AlN, Al_N, charge -1, spin 1/2, about Cs symmetry, nucleus: Al with 4 N at 1.86 to 1.90 Å, 4.84 Å from the atom with the most spin, mean of 2 alike
functional: DD-PBE0 on HSE06 geometries
²⁷Al CQ: 2.78 MHz
net unpaired spin inside the atomic Voronoi polyhedron: 0.007 electrons

elementary step N2H4* → NH2NH* + H* on F-covered Mo(110) with 7.1 preadsorbed F atoms per nm², surface cell area 1.12 nm²
functional: rev-vdW-DF2
remark: the layer rearranges into a higher form than its reference, and a lower one may exist
N-H bond length in the transition state (breaking bond): 1.32 Å
ν‡ (magnitude of the imaginary frequency, fixed slab): 1156 cm^-1
net Bader charge of the adsorbate at the transition state: -0.16 e
ZPE correction to Ea,fwd: -0.21 eV

Ga0.75Sc0.25N in the layered hexagonal phase constrained flat, with anion-site O at 6.25% and compensating cation vacancies at 2.08% of cation sites, 0 GPa, Ga35Sc12N45O3 quasirandom supercell, single configuration
functional: HSE06 on r2SCAN+rVV10 geometries
remark: not checked against measurements
valence band edge relative to the wurtzite VBM, with levels aligned at the anions: 0.09 eV
conduction band minimum relative to that of the wurtzite phase, anion-aligned: -0.06 eV

gas-phase reaction RuCpEt(CO)2 → RuEt(CO)2 + Cp
functional: a collision-limit estimate on r2SCAN-D4//PBE0-D3(BJ)
remark: not checked against measurements
log10 of an upper bound on the high-pressure rate constant in s⁻¹ at 200 °C: -18.7
log10 of an upper bound on the high-pressure rate constant in s⁻¹ at 300 °C: -11.8
log10 of an upper bound on the high-pressure rate constant in s⁻¹ at 400 °C: -7.0

In-Ga-Zn oxide (amorphous, 5:1:6 metal atomic ratio), O atom (bonded to 2 In and 2 Zn; 2.68 Å from the defect) at an O vacancy holding two H (charge +2; as one H on metal and a hydroxyl; the missing O was bonded to 3 In; nearest metals In at 2.0 Å, In at 2.3 Å, In at 2.6 Å, In at 2.9 Å and In at 3.3 Å)
functional: LAK on r2SCAN geometries
remark: such values missed their lab check; a learned potential made the glass
NQCC C_Q for ¹⁷O: -1.03 MHz

Al(C2H5)2(hfac) adsorbed on Al-terminated θ-CuAl2(001), hfac: hexafluoroacetylacetonate
functional: rev-vdW-DF2
remark: this method missed its lab check
ΔE_ads (negative for stable adsorption): -2.56 eV
formation energy E_f with respect to solid aluminum and gaseous CH4, H2O, HF and H2: 8.16 eV

3C-SiC [F-43m], Co on Si's site, in its lowest form at each charge
functional: DD-r2SCAN
remark: not checked against measurements
algebraically smallest eigenvalue of Pij, the elastic dipole tensor, in the 0 charge state (positive if the crystal expands): -0.7 eV
median of the three elastic dipole tensor eigenvalues for the defect with charge 0 (positive when the crystal tends to expand): -0.7 eV
largest principal value of the elastic dipole tensor in charge state 0 (positive for lattice expansion): 7.5 eV

amorphous indium gallium oxide with an atomic In:Ga ratio of 1:1, O atom (bonded to 2 In and 1 Ga; to 3 In and 1 Ga without the defect; 2.85 Å from the defect) at interstitial H (charge -1; as a hydroxyl; nearest metals Ga at 2.5 Å, In at 2.6 Å, In at 2.8 Å, In at 2.9 Å and In at 3.0 Å)
functional: DFT-r2SCAN
remark: not checked against measurements; a learned potential made the glass; metals trap two of the electrons, and in HSE06 such forms are almost never as stable as charge +1; includes a lasting rearrangement of the glass; without the cell's charged background, about 0.2 eV higher per unit of positive charge; with the core hole its sign may differ
O 1s binding energy shift in the initial-state approximation, relative to the O mean in the pristine film: -0.47 eV
initial-state ΔBE(O 1s) vs. the same atom without the defect: -0.67 eV

wurtzite AlN with Sb on 25% of the cation sites, stress-free, one quasi-random Al36Sb12N48 cell, single domain
functional: DFT-PBEsol
remark: not checked against measurements
elastic constant C11: 240 GPa
elastic constant C12: 108 GPa
elastic constant C13: 102 GPa
elastic constant C33: 279 GPa
elastic constant C44: 78 GPa

In-Ga-Zn oxide (amorphous, 1:2:1 metal atomic ratio), O atom (bonded to 1 In and 2 Ga; 3.89 Å from the defect) at interstitial H (charge -1; as H on metal; nearest metals Zn at 1.8 Å, In at 1.9 Å, Zn at 2.8 Å, Ga at 3.0 Å and Zn at 3.2 Å)
functional: HSE06 on r2SCAN geometries
remark: such values missed their lab check; a learned potential made the glass; usually not the lowest form at this charge; includes a lasting rearrangement of the glass
NQCC C_Q for ¹⁷O: 5.70 MHz

bare copper(111), MoO2Cl2 adsorbed on a full inhibitor layer of pyridine (bound by pyridine → C5H4N* + ½ H2; 4.7 per nm²), less one molecule per cell,, 1.48 nm² slab cell, gas phase at 10 Pa
functional: transition-state theory on rev-vdW-DF2//r2SCAN+rVV10
remark: not checked against measurements; the inhibitors move aside, over an unknown barrier; with estimated vibrations
log10 θeq of the intact molecule at 400 °C, neglecting reactions: -5.6

N dangling bond (backed by three Ga) near the interface of HfO2 on GaN(0001), distance from interface 2 1.3 Å, within GaN, (000-1) N-face in contact with HfO2
functional: DFT-HSE06
remark: one site in one model; shallow levels aren't counted; the defect moves or rebonds away from this site
stable charge state q at EF = EV (GaN): 1 e
stable defect charge state at EF = EC of GaN: -1 e

amorphous InGaZnO4 (a-InGaZnO4), Ga atom (bonded to 4 O; 3.74 Å from the defect) at an O vacancy (charge 0; the missing O was bonded to 1 Ga and 3 Zn; nearest metals Ga at 1.5 Å, Zn at 1.5 Å, Zn at 2.6 Å, Zn at 2.7 Å and Ga at 3.6 Å)
functional: LAK on r2SCAN geometries
remark: such values missed their lab check; a learned potential made the glass
⁷¹Ga quadrupolar coupling constant C_Q: 15.2 MHz

single gas-phase pair of neutral Ar and Tl atoms, state: lowest found, ratio: interaction energy / unscreened nuclear repulsion energy
functional: scalar-relativistic r2SCAN
remark: not checked against measurements; lacks spin-orbit coupling, which matters here
interatomic screening function at 1 Å separation: 0.00823
interatomic screening function at 1.1 Å separation: 0.00607
interatomic screening function at 1.2 Å separation: 0.00452
interatomic screening function at 1.3 Å separation: 0.00337
interatomic screening function at 1.4 Å separation: 0.00252
interatomic screening function at 1.5 Å separation: 0.00189

Si in place of one Al atom 2.1 Å below the Al/Ni-terminated NiAl(110) surface
functional: rev-vdW-DF2
signed vertical distance of Si above the clean slab's top atoms: -2.14 Å
Δr(Si) relative to the lattice site: 0.02 Å
distance between Si and the closest Ni atom: 2.32 Å
Bader charge of the silicon atom: 0.33 e
maximal displacement magnitude among host atoms: 0.10 Å

free-standing monolayer 2H-MoS2 with O replacing S next to a vacancy of S in the opposite S plane
functional: rev-vdW-DF2
remark: a lower bound, as the guest's own compounds aren't counted; not checked against measurements
neutral dopant formation energy in Mo-rich conditions with O2(g) as the O reference: -1.30 eV
neutral dopant formation energy in S-rich conditions with O2(g) as the O reference: 1.37 eV